Calculated properties

r2SCAN run on KTaO3 (Pm-3m), cubic perovskite structure, in tension along [110], other stresses relaxed (remark: run without spin, though a magnetic state lies lower at the highest stress; past the first instability in r2SCAN) finished: distance between the K-O neighbours that the load stretches most (at 15% tensile strain) = 3.245 Å, distance between the K-O neighbours that the load stretches most (at 17.5% tensile strain) = 3.315 Å, distance between the K-O neighbours that the load stretches most (at 20% tensile strain) = 3.386 Å, distance between the K-O neighbours that the load stretches most (at 22.5% tensile strain) = 3.457 Å, distance between the K-O neighbours that the load stretches most (at 25% tensile strain) = 3.527 Å, distance between the K-O neighbours that the load stretches most (at 27.5% tensile strain) = 3.598 Å